trigonal Cd<sub>3</sub>Pb<sub>3</sub>SSe<sub>5</sub> in No. 156 by SCAN (remark: doubtful: it includes the strain energy of another functional's geometry) -> formation energy per atom -0.5 eV atom⁻¹
cubic GaPd<sub>2</sub>Mg in No. 225 by LAK -> formation energy per atom -0.6 eV atom⁻¹
tetragonal InW<sub>3</sub> in No. 123 by HSE06 -> formation energy per atom 0.5 eV atom⁻¹
orthorhombic CuNi<sub>2</sub> in No. 71 by HSE06 -> formation energy per atom 0.0 eV atom⁻¹
hexagonal Lu<sub>3</sub>O<sub>8</sub> in No. 189 by PBEsol -> formation energy per atom -1.6 eV atom⁻¹
CuIn2BiSe2 in I-4m2 by MACE-MPA-0 (machine-learned potential) -> formation energy per atom -0.3 eV atom⁻¹
Sn2Zr2S7Se in P3m1 by LDA (remark: doubtful: it includes the strain energy of another functional's geometry) -> formation energy per atom -1.0 eV atom⁻¹
Cd3Hg3S2Te4 in P3m1 by HSE06 (remark: doubtful: it includes the strain energy of another functional's geometry) -> formation energy per atom -0.4 eV atom⁻¹
orthorhombic Mg₂Cd₃SeSTe₃ in C222₁ by PBEsol -> formation energy per atom -0.6 eV atom⁻¹
tetragonal WNa<sub>3</sub>O<sub>4</sub> in No. 121 by r2SCAN (remark: doubtful: a missing or small moment may come from starting with too little spin, or none) -> formation energy per atom -2.0 eV atom⁻¹
tetragonal NbGaCa<sub>2</sub>O<sub>6</sub> in No. 87 by r2SCAN -> formation energy per atom -3.0 eV atom⁻¹
rhombohedral Bi<sub>4</sub>Rh<sub>3</sub>CoS<sub>4</sub> in No. 146 by PET-OMat-S (machine-learned potential) -> formation energy per atom -0.3 eV atom⁻¹
In4Ga3P6Sb in R3m by vdW-DF2 -> formation energy per atom -0.2 eV atom⁻¹
tetragonal MgRu<sub>3</sub>Ta<sub>8</sub> in No. 123 by BEEF-vdW -> formation energy per atom -0.1 eV atom⁻¹
monoclinic CdGe<sub>2</sub>Br<sub>6</sub> in No. 12 by r2SCAN+rVV10 -> formation energy per atom -0.9 eV atom⁻¹
orthorhombic Al<sub>3</sub>AgY<sub>4</sub> in No. 25 by r2SCAN -> formation energy per atom -0.4 eV atom⁻¹
monoclinic NbScO<sub>4</sub> in No. 15 by r2SCAN -> formation energy per atom -3.4 eV atom⁻¹
HgZnSn2Sb4 in Ama2 by MACE-MPA-0 (machine-learned potential) -> formation energy per atom 0.0 eV atom⁻¹
trigonal SnPb<sub>2</sub>S<sub>2</sub>Te in No. 164 by PET-OMAD-S (machine-learned potential) -> formation energy per atom -0.4 eV atom⁻¹
orthorhombic Cd<sub>3</sub>S<sub>2</sub>Te in No. 71 by TPSS (remark: doubtful: it includes the strain energy of another functional's geometry) -> formation energy per atom -0.4 eV atom⁻¹
tetragonal CrPbF<sub>6</sub> in No. 87 by r2SCAN (remark: doubtful) -> formation energy per atom -2.7 eV atom⁻¹
Cs2RbNbOF5 in I4mm by SevenNet-0 (machine-learned potential) -> formation energy per atom -2.8 eV atom⁻¹
tetragonal IrCoFe<sub>6</sub>Ti<sub>8</sub> in No. 139 by PBEsol -> formation energy per atom -0.5 eV atom⁻¹
tetragonal Ga<sub>8</sub>NiCuRh<sub>6</sub> in No. 139 by r2SCAN (remark: doubtful: it includes the strain energy of another functional's geometry) -> formation energy per atom -0.6 eV atom⁻¹